* the gas-phase dissociative electron attachment e⁻ + CClI3 → CI3 + Cl⁻: PBE0-D3(BJ)//ωB97X-D3(BJ) (remark: not checked against measurements) 0 K thermochemical threshold energy -0.81 eV